Calculated properties

Compound, System, Method, Mayer bond order of the H–Cl bond formed in the reaction, r_H–O (bond formed during the reaction) [Å], Mayer bond order of the H–O bond formed in the reaction
reactant complex of the gas-phase reaction HfCp2Cl2 + HOSiH2OSiH2OH → Hf(OSiH2OSiH2OH)Cp2Cl + HCl, singlet; path: proton relay through the neighboring OH; second reactant: a molecular model of a pair of neighbouring silanols; surface modeled: silica, ωB97X-D3(BJ), 0.07, 4.08, 0.00